Simulation summary

Q: What does RPBE on r2SCAN geometries give for the recoil ejection of Zn from the surface of (10-10) facet of wurtzite-structure ZnO, bare before replacement of O by 2 Cl at 1.5 nm⁻² (outward normal recoil of Zn (2 Zn-O, 2 Zn-Cl surface bonds, depth 2.85 Å below the top atom), cell area 1.34 nm², 0 K) (remark: not checked against measurements)?
A: The energy cost of removing a neutral zinc atom with all atomic positions fixed is 5.22 eV.